First-principles data

LDA on r2SCAN+rVV10 geometries gives an unsupported (001) nanosheet comprising 6 cationic layers of m-Hf₀.₅Zr₀.₅O₂ (P21/c) (alternate Hf and Zr planes, 2×1 cell, no passivation, 1 Mg for Hf and 1 V_O per 53 Å² of cell area, dopants just beneath the outermost cation layer of the face with the lower vacuum level before doping) (remark: the same calculation in r2SCAN+rVV10 missed its lab check) a segregation energy from the film's middle (negative if favorable) of -0.640 eV per Mg. r2SCAN on r2SCAN+rVV10 geometries gives a free-standing (101) film of 6 cation layers cut from anatase (I41/amd) TiO2 (2×1 cell, bare, doped with 1 Mg for Ti and 1 O vacancy per 39 Å² cell, dopants in the outermost cation layer) (remark: the same calculation in r2SCAN+rVV10 missed its lab check) a segregation energy from the film's middle (negative if favorable) of -0.728 eV per Mg.